beta-Si3N4 (P63/m), O on N's site next to interstitial O, charge 0, spin 1/2, on the N site with 3 Si at a mean 1.73 Å, about Cs symmetry, nucleus: Si with 4 N at 1.73 to 1.77 Å, 2.49 Å from the atom with the most spin by PBEsol on HSE06 geometries → atomic spin population (Voronoi partitioning) -0.002 electrons
amorphous InGaZnO4 (cooled at 3 K/ps), H atom (neighbours In at 1.83 Å (which has 3 O), In at 1.97 Å (5 O); nearest O at 2.67 and 2.69 Å) at an O vacancy holding one H (charge +1; as H on metal; the missing O was bonded to 2 In and 1 Zn; nearest metals Zn at 2.1 Å, In at 2.1 Å, In at 2.1 Å, Ga at 3.0 Å and Zn at 3.5 Å) by HSE06 on r2SCAN geometries (remark: such values missed their lab check, which had only other elements; a learned potential made the glass) → electric quadrupole coupling constant C_Q of the ²H nucleus 0.062 MHz, quadrupolar asymmetry parameter η_Q 0.23
clean (0001) surface of ruthenium, 1,2-ethanedithiol adsorbed, in-plane cell area 1.01 nm², pressure of the gas 10 Pa by transition-state theory on r2SCAN+rVV10 → log₁₀ of the equilibrium fractional surface coverage of the undissociated molecule at 250 °C, reactions excluded 0.0
amorphous SiOCN with 11% H (modelled as Si40O40N18C10H14), reaction Si-N + HCl → Si-Cl + H-N of one molecule with one Si-N bond, at one 1.72 Å bond picked for a low transition state, with the attacked Si bonded to 1 O and 3 N, and the leaving N to 1 H and 2 Si at angles of 116° and 116° to the bond, with the molecule beside it, before it reacts by r2SCAN+rVV10 (remark: the glass is a bond-switching model) → separation between the Si under attack and the departing N 1.72 Å, Si–Cl distance (attacked atom to the molecule's Cl) 3.65 Å, Cl(molecule)–H(transferred) distance 1.30 Å, d(N_leaving–H_transferred) 4.66 Å
adsorbed SiF3 on Ni/Si-terminated NiSi(111) by rev-vdW-DF2 (remark: this method missed its lab check) → formation energy referenced to gas-phase HF, SiH4 and H2 -4.67 eV
3C-SiC (F-43m), Fe on Si's site, neutral by HSE06 (partly with r2SCAN force constants) + T-matrix and Boltzmann transport (remark: the same calculation in r2SCAN missed its lab check; may not be converged in the phonon mesh; from a small supercell, whose images affect the defect strongly) → defect concentration for a 10% reduction in lattice thermal conductivity at 300 K 7.2e+18 cm⁻³, defect concentration for a 50% reduction in lattice thermal conductivity at 300 K 1.5e+20 cm⁻³
otherwise Br-covered Si(001) with a (2×1) reconstruction, reaction B2H6(g) → BH3* + BH3(g) (dissociative adsorption) at the two atoms of one dimer (bare Si and bare Si), 2.36 nm² surface cell by r2SCAN+rVV10 (remark: this method missed its lab check on barriers; the saddle covers only part of the step) → transition-state energy relative to the adsorbed state 0.18 eV, energy of the transition state above the separated reactants -0.27 eV, energetic span of the reaction path, desorption included (largest rise from any state to a later one) 0.52 eV
perovskite SrTiO3 with 4 Ca for Sr in 8 formula units, one quasi-random cell, stress-free, space group Pmm2, pseudocubic axes a ≤ b ≤ c by r2SCAN+rVV10 (remark: this method missed its lab check; the perovskite cell's tilts and polarity may come from its cation order; the cell is polar, so this may be a frozen ferroelectric's response; omits the quantum motion that keeps real SrTiO3 non-polar) → soft-mode frequency along the a axis 106 cm^-1, frequency of the soft mode polarized along b 55 cm^-1, ω_soft (E ∥ c) 109 cm^-1, proportion of the ionic dielectric response along a arising from the soft phonon 0.36, proportion of the ionic dielectric response along b arising from the soft phonon 0.72, Δε_soft/ε_ion along c 0.13
the aqueous conversion of [NbOF3(OH)2]²⁻ (octahedral, singlet) to [NbO2F3]²⁻ (trigonal bipyramidal, singlet), balanced by liquid water by ωB97M-V/SMD//B3LYP-D4 with no outer waters (remark: not checked against measurements) → standard-state Gibbs free energy change (25 °C) 12.1 kJ/mol
CH3CHCH adsorbed on Si-terminated IrSi(011) (axes b < a < c) by optB88-vdW//rev-vdW-DF2 (remark: the same calculation in rev-vdW-DF2 missed its lab check) → formation energy with CH4(g) and H2(g) as reference states 2.31 eV
an adatom of H on free-standing monolayer MoSi2N4 by r2SCAN+rVV10+SOC (remark: a shallow level, mostly set by the cell's size; depends on the cell's size; one charge is never the lowest in HSE06 (negative U); such values missed their lab check) → (1+/0) charge transition level above the VBM 1.37 eV, donor ionization energy (1+/0) 0.53 eV, position of the +1/0 defect transition level relative to E_vac -4.10 eV
gas-phase dissociative ionization e⁻ + Mo(NtBu)2H2 → Mo(NtBu)2H⁺ + H + 2 e⁻ by ωB97M-V//ωB97X-D3(BJ) (remark: not checked against measurements) → thermochemical onset at 0 K 9.68 eV
substitutional Cl on the S site in freestanding 1T-PtS2 monolayer by HSE (remark: a hybrid suits the metal reservoir poorly; not checked against measurements) → E_f(q=0), references Cl2 gas and α-S 0.67 eV
pristine C54 TiSi2(001), surface Ti atom (bonded to 8 Si, and to 2 N of the adsorbate; 1.8 Å below the adsorbate-free surface's top heavy atom) beside intact adsorbed N2, adsorption density 0.64 nm⁻² by RPBE ΔSCF on r2SCAN+rVV10 geometries (remark: its lab check passed, but had no case like this; the thin slab distorts; the surface is metastable, as it has a lower form; a bond of the surface opens) → ΔBE(Ti 2p3/2) vs. the substrate peak 0.77 eV
copper (Fm-3m), kink site along the close-packed B step edge, with a triangular microfacet, on the (111) face, using the kinked (13 15 7) surface without reconstruction, kink separation 8.8 Å, terraces of width 7.3 Å by RPBE on rescaled PBEsol geometries (remark: the same calculation in r2SCAN+rVV10 missed its lab check; not converged with the slab's thickness or the k-mesh) → formation energy per kink 108 meV, average distance between independent, thermally generated kinks as estimated at 25 °C 8.6 nm, average distance between independent, thermally generated kinks as estimated at 200 °C 2.0 nm, average distance between independent, thermally generated kinks as estimated at 400 °C 1.1 nm
monoclinic HfO2 (P21/c), interstitial Ti, charge +4, atom: O with 1 Ti at 1.83 Å and 3 Hf at 2.22 to 2.26 Å, 1.8 Å from the defect by PBEsol ΔSCF on r2SCAN geometries (remark: such values missed their lab check) → O 1s binding energy shift with respect to the corresponding site in the pristine bulk 1.99 eV, O 1s core-level binding energy shift relative to the average over O sites in the perfect crystal 1.75 eV